Computed values

crystal, case, functional, remark, "EB(Si 2p) − EB(Si 2p, perfect crystal) [eV]"
Si, "Cu_Si defect, charge -1, atom: Si with 1 Cu at 2.27 Å and 3 Si at 2.32 to 2.37 Å, 2.3 Å from the defect", PBEsol ΔSCF on r2SCAN geometries, such values missed their lab check; the ground state's spin is unsure; one k-point can split like atoms by about 0.3 eV; the frozen core may make Si's shifts 10 to 20% too large, -0.91